Computed values

| Compound | Space group | experimental value | Method | Remark | Result |
|---|---|---|---|---|---|
| VHfCs2Br6 | P-3m1, #164 | - | PET-OMat-S (machine-learned potential) | - | elastic stiffness constant C44 8.71 GPa; polycrystalline Poisson's ratio ν (Hill average) 0.251; longitudinal acoustic velocity (polycrystalline average) 2.223 km s⁻¹; transverse acoustic velocity v_T in polycrystalline form 1.282 km s⁻¹; θ_D^el 131.4 K |
| GaAl3S6 | R3 | - | PET-OMat-S (machine-learned potential) | - | elastic stiffness constant C44 36.00 GPa; polycrystalline Poisson's ratio ν (Hill average) 0.294; longitudinal acoustic velocity (polycrystalline average) 6.875 km s⁻¹; transverse acoustic velocity v_T in polycrystalline form 3.715 km s⁻¹; θ_D^el 472.5 K |
| InGaAl2Se6 | R3 | - | MACE-MPA-0 (machine-learned potential) | - | elastic stiffness constant C44 13.54 GPa; polycrystalline Poisson's ratio ν (Hill average) 0.366; longitudinal acoustic velocity (polycrystalline average) 3.971 km s⁻¹; transverse acoustic velocity v_T in polycrystalline form 1.825 km s⁻¹; θ_D^el 216.5 K |
| In2TlLiC2 | P-6m2, #187 | - | PET-MAD-S 1.6 (machine-learned potential) | - | elastic stiffness constant C44 10.44 GPa |
| IrNiSi4 | P4/mmm | - | PET-OMat-S (machine-learned potential) | - | elastic stiffness constant C44 50.45 GPa; polycrystalline Poisson's ratio ν (Hill average) 0.382; longitudinal acoustic velocity (polycrystalline average) 5.569 km s⁻¹; transverse acoustic velocity v_T in polycrystalline form 2.436 km s⁻¹; θ_D^el 336.3 K |
| silver | - | C44 45.4 GPa (cubic, 298 K) | PBE | - | elastic stiffness constant C44 46.69 GPa |
| VMn | Pm-3m | - | WC | - | elastic stiffness constant C44 97.41 GPa; polycrystalline Poisson's ratio ν (Hill average) 0.292; longitudinal acoustic velocity (polycrystalline average) 7.646 km s⁻¹; transverse acoustic velocity v_T in polycrystalline form 4.143 km s⁻¹; θ_D^el 609.6 K |
| Au | Fm-3m | C44 42 GPa (fcc) | PBE | - | elastic stiffness constant C44 27.26 GPa |
| NbTaTiN3 | P3m1, #156 | - | PET-OMAD-S (machine-learned potential) | - | elastic stiffness constant C44 187.6 GPa |
| ZnHg2Se3 | I-4m2, #119 | - | Stillinger-Weber (force field) | - | elastic stiffness constant C44 22.85 GPa; polycrystalline Poisson's ratio ν (Hill average) 0.335; longitudinal acoustic velocity (polycrystalline average) 3.356 km s⁻¹; transverse acoustic velocity v_T in polycrystalline form 1.673 km s⁻¹; θ_D^el 188.2 K |
| HfSnMg2O6 | R3, #146 | - | MACE-MPA-0 (machine-learned potential) | - | elastic stiffness constant C44 67.54 GPa; polycrystalline Poisson's ratio ν (Hill average) 0.284; longitudinal acoustic velocity (polycrystalline average) 6.321 km s⁻¹; transverse acoustic velocity v_T in polycrystalline form 3.472 km s⁻¹; θ_D^el 506.6 K |
| Co6NbTi | P4/mmm, #123 | - | MACE-MPA-0 (machine-learned potential) | - | elastic stiffness constant C44 135.7 GPa |
| HgNa4As2 | R-3m, #166 | - | PET-OMat-S (machine-learned potential) | - | elastic stiffness constant C44 6.47 GPa; polycrystalline Poisson's ratio ν (Hill average) 0.267; longitudinal acoustic velocity (polycrystalline average) 3.161 km s⁻¹; transverse acoustic velocity v_T in polycrystalline form 1.783 km s⁻¹; θ_D^el 192.3 K |
| NbHf2CN2 | I4mm, #107 | - | PET-OMat-S (machine-learned potential) | - | elastic stiffness constant C44 118.9 GPa; polycrystalline Poisson's ratio ν (Hill average) 0.258; longitudinal acoustic velocity (polycrystalline average) 6.275 km s⁻¹; transverse acoustic velocity v_T in polycrystalline form 3.585 km s⁻¹; θ_D^el 521.9 K |
| Pd5Pt3Si4 | P3m1, #156 | - | MACE-MPA-0 (machine-learned potential) | - | elastic stiffness constant C44 74.03 GPa; polycrystalline Poisson's ratio ν (Hill average) 0.344; longitudinal acoustic velocity (polycrystalline average) 4.472 km s⁻¹; transverse acoustic velocity v_T in polycrystalline form 2.183 km s⁻¹; θ_D^el 293.5 K |
| Al4Cu2Ni3Ir | P3m1, #156 | - | PET-OMat-S (machine-learned potential) | - | elastic stiffness constant C44 42.42 GPa |
| MgAg | R-3m, #166 | - | EAM (force field) | doubtful: it relaxed to a cell whose proportions differ from the given one's by over 8% | elastic stiffness constant C44 15.32 GPa; polycrystalline Poisson's ratio ν (Hill average) 0.363; longitudinal acoustic velocity (polycrystalline average) 4.002 km s⁻¹; transverse acoustic velocity v_T in polycrystalline form 1.858 km s⁻¹; θ_D^el 231.6 K |
| ordered Sc0.5In0.5N | P3m1, #156 | - | PET-MAD-S 1.6 (machine-learned potential) | - | elastic stiffness constant C44 53.79 GPa; polycrystalline Poisson's ratio ν (Hill average) 0.340; longitudinal acoustic velocity (polycrystalline average) 6.131 km s⁻¹; transverse acoustic velocity v_T in polycrystalline form 3.017 km s⁻¹; θ_D^el 409.2 K |
| Pb2SbCl | P3m1 | - | PET-MAD-S 1.6 (machine-learned potential) | - | elastic stiffness constant C44 0.60 GPa; polycrystalline Poisson's ratio ν (Hill average) 0.438 |
| ordered HgS0.5Se0.5 | R-3m, #166 | - | PET-MAD-S 1.6 (machine-learned potential) | - | elastic stiffness constant C44 13.43 GPa; polycrystalline Poisson's ratio ν (Hill average) 0.392; longitudinal acoustic velocity (polycrystalline average) 3.011 km s⁻¹; transverse acoustic velocity v_T in polycrystalline form 1.272 km s⁻¹; θ_D^el 151.5 K |
| ordered AlAs0.5Sb0.5 | P3m1, #156 | - | PET-MAD-S 1.6 (machine-learned potential) | - | elastic stiffness constant C44 27.48 GPa; polycrystalline Poisson's ratio ν (Hill average) 0.267; theoretical Vickers hardness (H_v, empirical model) 4.879 GPa; longitudinal acoustic velocity (polycrystalline average) 5.059 km s⁻¹; transverse acoustic velocity v_T in polycrystalline form 2.852 km s⁻¹; θ_D^el 318.1 K |
| Ta2AgCu3 | P3m1 | - | SevenNet-0 (machine-learned potential) | - | elastic stiffness constant C44 38.06 GPa; polycrystalline Poisson's ratio ν (Hill average) 0.416 |
| ScLaP | I4/mmm, #139 | - | PBEsol | - | elastic stiffness constant C44 22.80 GPa; polycrystalline Poisson's ratio ν (Hill average) 0.323; longitudinal acoustic velocity (polycrystalline average) 4.658 km s⁻¹; transverse acoustic velocity v_T in polycrystalline form 2.384 km s⁻¹; θ_D^el 281.3 K |
| Fe3CrO6 | R3, #146 | - | PET-OMat-S (machine-learned potential) | - | elastic stiffness constant C44 91.64 GPa; polycrystalline Poisson's ratio ν (Hill average) 0.297; longitudinal acoustic velocity (polycrystalline average) 7.867 km s⁻¹; transverse acoustic velocity v_T in polycrystalline form 4.223 km s⁻¹; θ_D^el 640.8 K |